Task: estimate the SCAN result for Ni-site Cu (CuNi) (6-fold site) in Ni$_{2}$AgAl$_{3}$ (P3m1) (1 in 8) (remark: doubtful: it includes the strain energy of another functional's geometry).
Answer: substitution energy 0.69 eV

Q: What does rev-vdW-DF2 give for a neutral P vacancy (5-fold site) in Ca2Ni4ZnP3 (P-4m2) (30-atom cell)?
A: The density of states within about 0.4 eV of the Fermi level is 0.494 states/eV per atom.

Q: What does HSE06 give for the neutral Sn vacancy (VSn) in AgCuNiSn (P2$_{1}$/m) (32-atom cell, from the pure elements) (remark: doubtful: it includes the strain energy of another functional's geometry)?
A: The formation energy is 1.32 eV.

Task: estimate the r²SCAN+rVV10 result for a two-dimensional crystal of BaPb$_{2}$C$_{2}$O$_{6}$F$_{2}$ (R$\bar{3}$m) (1 layer).
Answer: ionization potential 5.57 eV